DFT results

Compound  System  Theory  Remark  Energy with respect to β-phase (C2/m) bulk and isolated gas-phase H$_{2}$O at 0 K [meV per cation]  ΔE$_{bulk}$ of the parent phase relative to β (C2/m) [meV per cation]
free-standing α-Ga$_{2}$O$_{3}$(10$\bar{1}$0) thin film (corundum, R$\bar{3}$c, 10 cation layers)  hkl in the 5.0 × 5.0 × 13.4 Å cell setting, 3 H$_{2}$O/67 Å² adsorbed on each face  r2SCAN on r2SCAN+rVV10 geometries  not checked against measurements  137.3  28.6